DFT results

BaCdO2 in Pnma was studied in G0W0@r²SCAN, before the exciton, where its calculated QP gap Eg (G₀W₀, no e–h interaction) equals 2.47 eV.
Within r2SCAN, Gd2N3Zr2 in C2/m is found to have a ΔEf of -1.60 eV per atom.